At the DFT-PBEsol level, CuPSe [Pnma] shows a magnetic moment of 0.0 μB per atom. According to DFT-r2SCAN, BiO6VZn2 [Pnma] has a magnetic moment of 0.0 μB per atom. At the DFT-r2SCAN level, CuAl2-type AgIn2 shows a magnetic moment of 0.0 μB per atom. According to r2SCAN+rVV10, AgCo4Sc5 [P4/mmm] has a magnetic moment of 0.0 μB per atom. According to DFT-r2SCAN, Nb2BeGe [P21/m] has a magnetic moment of 0.0 μB per atom. At the DFT-r2SCAN level, CuI4Na3 [Pmn2_1] shows a magnetic moment of 0.0 μB per atom. At the DFT-HSE06 level, Ag2CClNO4S [C2/c] shows a magnetic moment of 0.0 μB per atom. According to DFT-r2SCAN, Ca7GaO48Pd8Te8 [P1] (remark: the magnetic order is undecided) has a magnetic moment of 0.0 μB per atom.